## CoCuIn3 in P3m1, +1% biaxial strain in the (11-20) plane
GGA-PBE results
strain perpendicular to the (11-20) plane: -0.887 %